* m-hafnia, N interstitial defect, charge 0, spin 1/2, about C1 symmetry, nucleus: O with 1 N at 1.39 Å and 3 Hf at 2.17 to 2.30 Å, 1.39 Å from the atom with the most spin: DFT-HSE06 oxygen-17 hyperfine interaction tensor eigenvalue closest to zero 12.9 MHz, principal component of A(¹⁷O) with the second-largest magnitude 16.9 MHz, ¹⁷O HFC principal value Aii (greatest in magnitude) -91.1 MHz, core-polarization contribution to the ¹⁷O isotropic hyperfine coupling constant 28.1 MHz
* α-Al2O3 (space group R-3c), vacancy of Al, charge +3, spin 2, about C1 symmetry, nucleus: O with 4 Al at 1.89 to 2.05 Å, 4.46 Å from the atom with the most spin: DFT-HSE06 (remark: a lower, rearranged state exists; the state is in doubt; the ground state is unsure) oxygen-17 hyperfine interaction tensor eigenvalue closest to zero 0.96 MHz, principal component of A(¹⁷O) with the second-largest magnitude 1.04 MHz, ¹⁷O HFC principal value Aii (greatest in magnitude) -30.9 MHz, core-polarization contribution to the ¹⁷O isotropic hyperfine coupling constant 8.88 MHz
* low quartz (silica), Hf-vacancy pair (Hf_Si–V_O), charge -1, spin 1/2, about C1 symmetry, nucleus: O with 2 Si at 1.59 to 1.68 Å, 3.87 Å from the atom with the most spin: DFT-HSE06 (remark: a lower, rearranged state exists) oxygen-17 hyperfine interaction tensor eigenvalue closest to zero -6.39 MHz, principal component of A(¹⁷O) with the second-largest magnitude -7.06 MHz, ¹⁷O HFC principal value Aii (greatest in magnitude) -14.6 MHz, core-polarization contribution to the ¹⁷O isotropic hyperfine coupling constant 1.56 MHz
* IGZO (space group #10), F interstitial defect, Ga and Zn ordered in rows, charge +2, spin 3/2, about Cs symmetry, nucleus: O with 2 Ga at 1.82 to 2.10 Å and 2 Zn at 2.14 to 2.17 Å, 2.32 Å from the atom with the most spin: DFT-HSE06 oxygen-17 hyperfine interaction tensor eigenvalue closest to zero 5.91 MHz, principal component of A(¹⁷O) with the second-largest magnitude 6.29 MHz, ¹⁷O HFC principal value Aii (greatest in magnitude) -47.4 MHz, core-polarization contribution to the ¹⁷O isotropic hyperfine coupling constant 15.6 MHz
* rutile titanium dioxide (space group #136), H interstitial defect, charge 0, spin 1/2, about C1 symmetry, nucleus: O with 3 Ti at 1.88 to 1.98 Å, 1.98 Å from the atom with the most spin: DFT-HSE06 oxygen-17 hyperfine interaction tensor eigenvalue closest to zero -0.25 MHz, principal component of A(¹⁷O) with the second-largest magnitude 9.56 MHz, ¹⁷O HFC principal value Aii (greatest in magnitude) 11.9 MHz, core-polarization contribution to the ¹⁷O isotropic hyperfine coupling constant -1.28 MHz
* monoclinic gallium(III) oxide, Ni dopant on a Ga site, charge -1, spin 1, on the Ga site with 6 O at a mean 2.00 Å, about Cs symmetry, nucleus: O with 2 Ga at 1.80 to 1.90 Å and 1 Ni at 2.03 Å, 2.03 Å from the atom with the most spin, mean of 2 alike: DFT-HSE06 oxygen-17 hyperfine interaction tensor eigenvalue closest to zero -18.3 MHz, principal component of A(¹⁷O) with the second-largest magnitude -18.4 MHz, ¹⁷O HFC principal value Aii (greatest in magnitude) -32.0 MHz, core-polarization contribution to the ¹⁷O isotropic hyperfine coupling constant 2.71 MHz
* ordered Hf0.5Zr0.5O2 (space group #7), N dopant on an O site, polar orthorhombic phase, Hf and Zr in alternate (001) planes, charge +2, spin 1/2, on the O site with 2 Hf and 1 Zr at a mean 2.11 Å, about C1 symmetry, nucleus: O with 2 Zr at 2.05 to 2.16 Å and 1 Hf at 2.10 Å, 2.57 Å from the atom with the most spin: DFT-HSE06 oxygen-17 hyperfine interaction tensor eigenvalue closest to zero -4.17 MHz, principal component of A(¹⁷O) with the second-largest magnitude -4.51 MHz, ¹⁷O HFC principal value Aii (greatest in magnitude) -20.9 MHz, core-polarization contribution to the ¹⁷O isotropic hyperfine coupling constant 4.42 MHz
* hafnon (hafnium silicate), vacancy on the O sublattice, charge -3, spin 1/2, about Cs symmetry, nucleus: O with 1 Si at 1.78 Å and 2 Hf at 2.05 to 2.17 Å, 3.79 Å from the atom with the most spin, mean of 2 alike: DFT-HSE06 (remark: the state is in doubt) oxygen-17 hyperfine interaction tensor eigenvalue closest to zero -20.1 MHz, principal component of A(¹⁷O) with the second-largest magnitude -20.4 MHz, ¹⁷O HFC principal value Aii (greatest in magnitude) -25.0 MHz, core-polarization contribution to the ¹⁷O isotropic hyperfine coupling constant 0.64 MHz
* monoclinic zirconium dioxide (space group #14), Zr self-interstitial, charge +3, spin 1/2, about C1 symmetry, nucleus: O with 4 Zr at 2.04 to 2.33 Å, 4.31 Å from the atom with the most spin: DFT-HSE06 oxygen-17 hyperfine interaction tensor eigenvalue closest to zero 2.04 MHz, principal component of A(¹⁷O) with the second-largest magnitude 2.63 MHz, ¹⁷O HFC principal value Aii (greatest in magnitude) -7.83 MHz, core-polarization contribution to the ¹⁷O isotropic hyperfine coupling constant 2.08 MHz
* zinc oxide, vacancy-H pair (V_Zn–H_i), charge 0, spin 1/2, about C1 symmetry, nucleus: O with 3 Zn at 1.90 to 1.91 Å, 3.46 Å from the atom with the most spin, mean of 2 alike: DFT-HSE06 oxygen-17 hyperfine interaction tensor eigenvalue closest to zero 0.23 MHz, principal component of A(¹⁷O) with the second-largest magnitude 0.25 MHz, ¹⁷O HFC principal value Aii (greatest in magnitude) -9.73 MHz, core-polarization contribution to the ¹⁷O isotropic hyperfine coupling constant 2.75 MHz